Calculated properties

r2SCAN+rVV10 predicts that Ac2Br5Cl (space group No. 38) (temperature: 300) has a κL along the highest-κ direction at 300 K (r2SCAN, BTE) of 1.67 W/m·K, a κ_lat along the lowest-conductivity axis (T = 300 K, BTE, r²SCAN) of 0.52 W/m·K, a max-to-min anisotropy ratio of the phonon thermal conductivity at 300 K from r²SCAN BTE calculations of 3.18, a κL (avg., isotopically pure, 300 K, r2SCAN-BTE) of 1.28 W/m·K, a mean relative spectral width of the phonon modes at 300 K from Boltzmann transport theory at the r²SCAN level of 2.8 % and a r2SCAN BTE coherent share of κ_lat at 300 K of 8 %.